Calculated properties

- Ru-Pt compound RuPt (P4/mmm, tetragonal), Pd incorporated on the Pt sublattice (Pd_Pt), 12.5% Pd doping, -1.6% biaxial strain in the (001) plane: DFT-PBEsol (remark: doubtful: the k-mesh, or the interpolation on it, may be too coarse) unit cell dimension c 3.928 angstrom, average distance from the dopant site to its 12 nearest neighbors 2.700 angstrom, ΔV_atom/V_atom -0.195 %